First-principles data

| crystal | space group | case | method | result |
|---|---|---|---|---|
| TiCoRhSi | Cmme | 1 + 1 superlattice | vdW-DF-cx | net magnetic moment μ 0.03 μB/atom |
| Y2Co3RuSi4 | P-4m2 | - | HSE06 | net magnetic moment μ 0.08 μB/atom |
| Zr2CoNiGe2 | Pmc21 | 1 + 1 superlattice | PBEsol | DOS near EF (about ±0.4 eV) 0.683 states/eV per atom; arithmetic mean of the Voigt and Reuss shear moduli 90.01 GPa; Young's modulus (Voigt–Reuss–Hill average) 229.6 GPa; highest zone-center phonon frequency of the computed cell 288.5 cm⁻¹; isotropic Poisson ratio (VRH) 0.276; speed of sound (longitudinal, polycrystalline) 5.971 km s⁻¹ |
| Co2AsTe2 | - | freestanding sheet, 2L, parallel, top-layer Te over bottom-layer Co | r²SCAN+rVV10 | computed band-gap energy 0.00 eV |